Simulation summary

According to ωB97M-V/SMD//B3LYP-D4, the first activated complex formed as H3PO4 splits the tungsten–oxygen bond of WO2(OH)-OWO2OH (a cluster mimicking WO3) in aqueous solution (1 further explicit water, etchant at 1 mol/L, a path on which the metal first binds the new group; at this point: W-O forms) has a W-O Wiberg bond order (bond to the leaving group) of 0.91, an intrinsic atomic orbital charge on the central W of 2.14 e, an intrinsic atomic orbital charge on the leaving O of -0.82 e and a W-O Wiberg bond order (forming bond) of 0.06.